[HSE06] TaSn (Cmmm, orthorhombic): average volume per atom = 22.9 Å³ per atom
[MACE-MPA-0 (machine-learned potential)] MgSc2O (R-3m): average volume per atom = 17.2 Å³ per atom
[r²SCAN+SOC] HfZrMoRh (P4mm, tetragonal), at a pressure of 3 GPa: average volume per atom = 17.5 Å³ per atom
[SevenNet-l3i5 (machine-learned potential)] Zn3CdTe4 (Amm2, orthorhombic): average volume per atom = 32.9 Å³ per atom
[r²SCAN] PdAgO2 (Pmmm, orthorhombic), -2% (001) biaxial strain: average volume per atom = 13.4 Å³ per atom
[PBEsol] LaScGa2 (P4/mmm, tetragonal), uniaxially strained by +1% along [001]: average volume per atom = 21.7 Å³ per atom
[r²SCAN+D3(BJ)-ATM+SOC] Pt2Cu3Ag3 (Fmmm, orthorhombic): average volume per atom = 14.5 Å³ per atom
[MACE-MPA-0 (machine-learned potential)] CdZn3Se3Te (Cm, monoclinic), uniaxially strained by -3% along [001]: average volume per atom = 26.5 Å³ per atom